Calculated properties

HSE06 hybrid DFT gives tetragonal Co2NbTaSi2 in P-4m2, No. 115 (ε_biax = +0.75% in the (001) plane) (remark: doubtful: the step to a band edge, which was taken from another method's bands, may not hold here) a calculated band-gap energy of 1.67 eV.

evGW0@r2SCAN predicts that KNbO3 in Amm2 (+3.38% shear strain between [001] and [100]) has a calculated band-gap energy of 3.84 eV.

HSE06 hybrid DFT gives cubic InZnAgLi in F-43m, No. 216 a calculated band-gap energy of 0.00 eV.

BLYP predicts that Ni6InSn5 in R32 has a calculated band-gap energy of 0.00 eV.

HSE06 hybrid DFT gives Cd2Hg2S3Te in Pm a calculated band-gap energy of 0.32 eV.

rVV10 gives rhombohedral AgCaSeCl in R-3m, No. 166 (ε_biax = +1.5% in the (0001) plane) a calculated band-gap energy of 1.39 eV.

GGA-PBEsol gives monoclinic AlCa2SbO6 in C2/m, No. 12 a calculated band-gap energy of 3.10 eV.

rVV10 gives ZrTi3S8 in R-3m (remark: doubtful: the gap is so narrow that the bands may be crossed or inverted) a calculated band-gap energy of 0.11 eV.

rev-vdW-DF2 predicts that rhombohedral NiIr4Si2 in R-3m, No. 166 has a calculated band-gap energy of 0.00 eV.

CAM-B3LYP gives trigonal PbKCsF6 in P312, No. 149 a calculated band-gap energy of 8.98 eV.

GGA-PBEsol predicts that orthorhombic AlIn3P3As in Amm2, No. 38 (constrained to the Ga3AlP3As lattice) has a calculated band-gap energy of 0.97 eV.

r2SCAN meta-GGA predicts that cubic Ag3SO4F in P-43m, No. 215 (uniaxial strain ε = -3% along [110]) has a calculated band-gap energy of 1.18 eV.

HSE06 hybrid DFT predicts that rhombohedral CuGeSbTe in R3m, No. 160 (shear strain of +3.6% between the [0001] and [11-20] directions) has a calculated band-gap energy of 0.00 eV.

HSE06 hybrid DFT predicts that tetragonal Al6CuRh in P4/mmm, No. 123 has a calculated band-gap energy of 0.00 eV.

HISS predicts that monoclinic SnBa4SiTe8 in Pm, No. 6 has a calculated band-gap energy of 1.65 eV.

PBEsol+D3(BJ) predicts that monoclinic Cd3SbBr3 in Pm, No. 6 has a calculated band-gap energy of 0.46 eV.